Simulation summary

According to r²SCAN, the (110) facet of Nb3Cr (space group Fm-3m, cubic) (11.2 Å thick layer) has an E_vac − EF of 4.54 eV.

According to GGA-PBEsol, the (101) facet of LaSc5Rh4 (space group P4/mmm, tetragonal) (12.6 Å thick layer) has an E_vac − EF of 3.61 eV.

According to HSE06, the (110) facet of ZrPdNiSn (space group F-43m, cubic) (6.8 Å thick layer) has an E_vac − EF of 4.09 eV.

At the HSE06 level, the (001) surface of Ti2ZnO (space group Cmcm) (8.2 Å film) shows an E_vac − EF of 3.68 eV.

At the LDA level, the (110) surface of AgCu2Al (space group P4mm) (6.5 Å film) (remark: doubtful: the k-mesh, or the interpolation on it, may be too coarse) shows an E_vac − EF of 4.87 eV.

According to rev-vdW-DF2, the (100) surface of SrPtGa3 (space group Cmcm) (12.6 Å film) has an E_vac − EF of 4.09 eV.

At the GGA-PBEsol level, the (10-10) facet of SrPt2CuSi2 (space group P-3m1, trigonal) (7.2 Å thick layer) shows an E_vac − EF of 4.37 eV.

At the r²SCAN level, a (100) film of Ti2MoAl3 (about 8 Å thick (on the ordered crystal's own axes)) shows an E_vac − EF of 4.19 eV.

At the r²SCAN level, a thin film exposing the (110) face of Ta3Nb4Rh (around 9 Å in thickness) shows an E_vac − EF of 4.61 eV.

At the GGA-PBEsol level, the (010) facet of Sr2ZnGeN (space group P21/m, monoclinic) (7.5 Å thick layer) shows an E_vac − EF of 2.96 eV.

According to r²SCAN, the (111) surface of Pd2Si (space group Fm-3m) (13.1 Å film) has an E_vac − EF of 4.46 eV. As measured, Pd2Si (P-62m) has a work function of 5.1 eV (approximate mid-value of reported values).

At the SOGGA level, the (100) facet of PrSn2 (space group Cmmm, orthorhombic) (4.5 Å thick layer) shows an E_vac − EF of 3.19 eV.

According to r²SCAN, the (110) surface of Fe6CoPt2Ni (space group P4mm) (7.7 Å film) has an E_vac − EF of 4.80 eV.

At the HISS level, the (100) facet of Pd3Au2AgSn6 (space group C2/m, monoclinic) (6.6 Å thick layer) shows an E_vac − EF of 4.64 eV.

According to GGA-PBEsol, the (100) facet of Nb2IrSi2 (space group P4/mbm, tetragonal) (12.2 Å thick layer) has an E_vac − EF of 4.33 eV.

At the HSE12s level, the (100) facet of RhPt3 (space group I4/mmm, tetragonal) (3.9 Å thick layer) shows an E_vac − EF of 5.77 eV.

According to r2SCAN+SOC, the (110) surface of Y4HfN5 (space group I4/m) (5.3 Å film) has an E_vac − EF of 2.35 eV.

According to r²SCAN, the (110) facet of Zr5Se4 (space group I4/m, tetragonal) (14.6 Å thick layer) has an E_vac − EF of 3.42 eV.

At the HSE06 level, the (100) facet of TaPd2 (space group Immm, orthorhombic) (4.3 Å thick layer) (remark: doubtful) shows an E_vac − EF of 4.54 eV.

According to GGA-PBEsol, the (100) facet of VW (space group Cmmm, orthorhombic) (7.7 Å thick layer) has an E_vac − EF of 3.88 eV.

According to HSE06, the (10-10) surface of La6AlSb2 (space group P-62m) (14.7 Å film) has an E_vac − EF of 2.69 eV.

According to AM05, the (100) facet of Pb4SnSe5 (space group Immm, orthorhombic) (6.4 Å thick layer) has an E_vac − EF of 4.35 eV.

According to vdW-DF3-opt2, a thin film exposing the (10-10) face of Y3PdAl3Si2 (thickness: approx. 12 Å, indexing: ordered cell) has an E_vac − EF of 3.19 eV.

According to r²SCAN, the (311) facet of L12 MnPt3 (4.7 Å thick layer) has an E_vac − EF of 5.34 eV.